DFT results

According to ωB97M-V//ωB97X-D3(BJ), the exchange reaction B(CH2CH3)2(CH3)(g) + Zn(C2H5)2(g) → B(CH2CH3)3(g) + Zn(C2H5)(CH3)(g) (remark: not checked against measurements) has a transition-state enthalpy at 298 K (relative to the separated reactants, singlet path, step 2 of 2) of 3.6 kJ/mol.

According to r²SCAN-D4//ωB97X-D3(BJ), the gas-phase ligand exchange ReF6 + AlI3 → ReF5I + AlFI2 (remark: not checked against measurements; strong spin-orbit coupling is left out) has a transition-state enthalpy at 298 K (relative to the separated reactants, doublet path, step 1 of 2) of -1.9 kJ/mol.

At the ωB97M-V//ωB97X-D3(BJ) level, the gas-phase ligand exchange HfI4 + BCl3 → HfClI3 + BCl2I (remark: not checked against measurements) shows a transition-state enthalpy at 298 K (relative to the separated reactants, singlet path, step 1 of 2) of 14.6 kJ/mol.

According to PBE0-D3(BJ)//ωB97X-D3(BJ), the exchange reaction RhCl(CO)2(g) + GeH4(g) → RhH(CO)2(g) + GeH3Cl(g) (remark: not checked against measurements) has a transition-state enthalpy at 298 K (relative to the separated reactants, singlet path, step 2 of 2) of -32.5 kJ/mol.

At the r²SCAN-D4//ωB97X-D3(BJ) level, the gas-phase reaction Pt(CH2CHCH2)2 + SiH3N(CH3)2 → Pt(CH2CHCH2)(N(CH3)2) + SiH3CH2CHCH2 (remark: not checked against measurements) shows a transition-state enthalpy at 298 K (relative to the separated reactants, singlet path, step 2 of 2) of 80.2 kJ/mol.

At the PBE0-D3(BJ)//ωB97X-D3(BJ) level, the exchange reaction ScCl3(g) + SiF4(g) → ScCl2F(g) + SiClF3(g) (remark: not checked against measurements; the saddle lies below the separated products; part of the path wasn't followed, so the barrier may be higher) shows a transition-state enthalpy at 298 K (relative to the separated reactants, singlet path) of 4.0 kJ/mol.

According to r²SCAN-D4//ωB97X-D3(BJ), the gas-phase ligand exchange Rh(EtCp)(CO)2 + AlH3 → RhH(CO)2 + AlH2(EtCp) (remark: not checked against measurements) has a transition-state enthalpy at 298 K (relative to the separated reactants, singlet path, step 2 of 2) of -48.5 kJ/mol.

According to PW6B95-D3(BJ)//ωB97X-D3(BJ), the reaction of Rh(C5H7O2)(cod) with SiCl4 in the gas phase to give Rh(cod)Cl and SiCl3OC(CH3)(CHC(CH3)(O)) (acac: acetylacetonate, cod: 1,5-cyclooctadiene) (remark: not checked against measurements) has a transition-state enthalpy at 298 K (relative to the separated reactants, singlet path, step 1 of 2) of 40.2 kJ/mol.